DFT results

r2SCAN run on ScCuSe₂ (C2/m) finished: E_form = -1.30 eV/atom
PBEsol run on MgZn₃Te₄ (Pm) finished: E_form = -0.49 eV/atom
PET-MAD-S 1.6 (machine-learned potential) run on Ag₄SnSb (P4/mmm) finished: E_form = 0.11 eV/atom
rev-vdW-DF2 run on Zn₃InAlS₆ (R3m) (remark: doubtful: it includes the strain energy of another functional's geometry) finished: E_form = -0.82 eV/atom